Calculated properties

Calculations on an N atom (bonded to 1 H at 1.01 Å, 1 Al at 1.90 Å and 2 Ga at 1.97 Å; bonded to the added H; 6.4 Å into the Al0.25Ga0.75N from the interface at the N face (000-1) of Al0.25Ga0.75N) at interstitial H (charge +1; 5.4 Å into the Al0.25Ga0.75N from the interface at the N face (000-1) of Al0.25Ga0.75N) in a stack of Al2O3 on Al0.25Ga0.75N(0001) with r2SCAN ΔSCF on HSE06 geometries (remark: atoms' shifts narrowly missed their lab check; one small model of the interface; the glass has partly ordered) yield a core-level N 1s binding-energy shift (relative to the same atom without the defect) of 1.37 eV.
With CCSD(T)//ωB97X-D3(BJ), we obtain for the gas-phase EI fragmentation pathway SnCl₃(NSi₂H₆) + e⁻ → [SnCl₃]⁺ + NSi₂H₆ + 2e⁻ (remark: not checked against measurements) a thermochemical threshold energy at 0 K of 12.15 eV.
With DFT-r2SCAN, we obtain for zirconium monocarbide (ZrC) (Fm3̄m) (in tension along [111], other stresses relaxed) a strain energy (at 15% tensile strain) of 337.3 meV/atom.
With HSE06 on r2SCAN geometries, we obtain for an O atom (bonded to 1 Ga and 3 Zn; 3.12 Å from the defect) at an O vacancy holding one H (charge -1; as H on metal; the missing O was bonded to 2 Ga and 1 Zn; nearest metals Ga at 1.4 Å, Ga at 1.6 Å, Zn at 1.7 Å, Zn at 3.2 Å and Zn at 3.3 Å) in amorphous gallium-zinc oxide (1:5 Ga:Zn) (remark: such values missed their lab check; a learned potential made the glass; it may ionize in a larger cell; metals trap two of the electrons, and in HSE06 such forms are almost never as stable as charge +1) a quadrupole coupling C_Q of ¹⁷O of 1.55 MHz.